Simulation summary

## Al5P2As2Sb (Cm), Ge substituting for Al (next to 1 As and 3 P), 1 in 15
DFT-r2SCAN results
remark: doubtful
net spin magnetic moment per cell: 0.251 Bohr magnetons
highest spin magnetic moment among all atomic sites: 0.037 Bohr magnetons

## CuMg2Sc2 (I4/mmm, tetragonal), Mg_i^{0} defect, cell size N_atoms = 25
vdW-DF2 results
remark: doubtful: the average over energy may be far from the value at the Fermi level itself, and can even change the other way
density of states N(E) averaged over approximately EF ± 0.4 eV: 0.881 states/eV per atom

## Ca2Nb2O7 (C2/m), In substituting for Ca, 1 in 6
DFT-r2SCAN results
lattice parameter along the a axis: 6.758 Å
lattice parameter b: 9.586 Å
cell parameter along the c axis: 5.471 Å
⟨dNN⟩ (dopant site, 6-fold coordination): 2.247 Å
ΔV_atom/V_atom: -1.035 %

## CuIrZn6 (Pmm2, orthorhombic), Ni_Cu defect, 1 in every 4 substituted
DFT-r2SCAN results
density of states N(E) averaged over approximately EF ± 0.4 eV: 0.286 states/eV per atom

## Cu2Sc2Zn3 (C2/m, monoclinic), Al_Zn defect (12-fold site), 1 in every 12 substituted
DFT-r2SCAN results
density of states N(E) averaged over approximately EF ± 0.4 eV: 0.563 states/eV per atom

## CoGeSc2Si (C2/m, monoclinic), Zr_Sc defect (6-fold site), 1 in every 12 substituted
DFT-PBEsol results
substitution energy E_sub: 0.0 eV

## Co2Ni2Ru (C2/m, monoclinic)
DFT-PBEsol results
lattice parameter along the a axis: 8.294 Å
lattice parameter b: 2.507 Å
cell parameter along the c axis: 6.106 Å
calculated density: 10.13 g/cc
mean nearest-neighbour (NN) spacing: 2.450 Å
cell angle beta (conventional cell): 119.7 deg

## In5NP4(11-20) surface (R3m, rhombohedral), d_slab = 6.1 Å
HISS results
theoretical energy gap: 1.8 eV

## Hg6SeTe5 (P2, monoclinic), I_Te defect (site 1 of 3), 1 in every 10 substituted
DFT-r2SCAN results
lattice parameter along the a axis: 7.936 Å
lattice parameter b: 4.672 Å
cell parameter along the c axis: 10.40 Å
⟨dNN⟩ (dopant site, 4-fold coordination): 3.370 Å
ΔV_atom/V_atom: -0.099 %

## VMo4 (R-3m)
DFT-r2SCAN results
density of states N(E) averaged over approximately EF ± 0.4 eV: 0.524 states/eV per atom

## AlCrFeW (F-43m, cubic), Cr_Al^{0} defect, cell size N_atoms = 32
PBEsol+DMFT results
maximum PM-phase persistent d-shell moment: 0.591 Bohr magnetons
maximum instantaneous local moment of a d shell: 2.009 Bohr magnetons

## AsIn6Sb5 (Amm2, orthorhombic)
DFT-HSE06 results
remark: doubtful: it includes the strain energy of another functional's geometry
ΔHf: 0.0 eV/atom

## B8Co4Fe3Pd (P1, triclinic)
DFT-PBEsol results
density of states N(E) averaged over approximately EF ± 0.4 eV: 0.673 states/eV per atom
spin polarization ratio near the Fermi energy: -29.52 %
highest spin magnetic moment among all atomic sites: 0.940 Bohr magnetons
formation energy referenced to the P21/c phases of CoPdB2 and FeCoB2: 7.198 meV/atom

## Zr4CuP (P4/mcc), C substituting for P, 1 in 4
DFT-HSE06 results
density of states N(E) averaged over approximately EF ± 0.4 eV: 0.710 states/eV per atom

## AlBaBiO6Pb (F-43m, cubic)
SevenNet-l3i5 (machine-learned potential) results
ΔHf: -1.8 eV/atom

## Ca6S5 (C2/m), neutral S vacancy (site 3 of 3), 33-atom cell, S-rich
DFT-r2SCAN results
formation energy: 5.3 eV

## MgZrSb2 (P-3m1), (10-10) surface, 7.1 Å film
DFT-HSE06 results
theoretical direct gap Eg,dir: 0.679 eV

## CoO2Pt (R-3m, rhombohedral), Cu_Pt defect, 1 in every 7 substituted
DFT-PBEsol results
remark: doubtful: the average over energy may be far from the value at the Fermi level itself, and can even change the other way
density of states N(E) averaged over approximately EF ± 0.4 eV: 0.269 states/eV per atom

## AlBi2GaO16V4 (P1, triclinic)
PET-MAD-S 1.6+D3(BJ) (machine-learned potential) results
polycrystalline transverse sound velocity: 2.700 km s⁻¹
elastic-constant Debye temperature TD: 399.8 K

## BaInPt4 (F-43m, cubic), He_i^{0} defect, 24-site supercell, all Δμ = 0 relative to the elemental phases
DFT-r2SCAN results
remark: doubtful
formation energy: 2.3 eV

## Fe8S4Se3Te (I4mm, tetragonal)
rev-vdW-DF2 results
ΔHf: -0.4 eV/atom

## AgLa2Sr (P4mm, tetragonal)
v2-sregTM results
remark: doubtful
average vF: 2.311 10⁵ m/s

## orthorhombic CuGeO3 (Pmma, orthorhombic), P_O defect (3-fold site), 1 in every 24 substituted
r2SCAN+D3(BJ)-ATM results
remark: not the ground state; doubtful: the moment doesn't fit the electron count, so bands are partly filled on this k-mesh
net spin magnetic moment per cell: 6.746 Bohr magnetons
highest spin magnetic moment among all atomic sites: 0.718 Bohr magnetons

## AgCd2GaTe4 (I-42m, tetragonal), Sn_Ga defect, 1 in every 4 substituted
DFT-r2SCAN results
substitution energy E_sub: 1.2 eV

## Cd3Hg3SeTe5 (P3m1, trigonal), Hg_i^{0} defect, cell size N_atoms = 36
DFT-r2SCAN results
maximum host-atom displacement: 0.116 Å

## CuAg2AsS4 (C2)
PET-MAD-S 1.6 (machine-learned potential) results
mean atomic volume: 21 Å3/atom

## MoNbW3(010) surface (Fmm2, orthorhombic), d_slab = 6.7 Å
DFT-r2SCAN results
surface energy σ: 3.3 J/m²

## CsI4(001) surface (P2_1/c, monoclinic), d_slab = 20.4 Å
DFT-HSE06 results
ionization energy: 6.1 eV

## Ca2O4Sn (Pbam, orthorhombic), Sr_Ca defect, 1 in every 8 substituted
DFT-PBEsol results
theoretical maximum gap around the Fermi energy: 2.815 eV
theoretical E_LUMO − E_HOMO: 2.815 eV
experiment: undoped Ca2O4Sn (Pbam): band gap 5.05 eV

## Sr2Bi2O2Te3 (C2/m)
DFT-PBEsol results
elastic-constant Debye temperature TD: 183.1 K

## Pt3S5Se5Zr2 (P3m1, trigonal), Se_i^{0} defect, 45-site supercell, all Δμ = 0 relative to the elemental phases
r2SCAN+rVV10 results
formation energy: 1.8 eV

## CTaTiZn, (11-20) surface slab, roughly 9 angstroms thick, using the ordered phase's crystallographic axes
HSE12s+SOC results
vacuum work function: 3.2 eV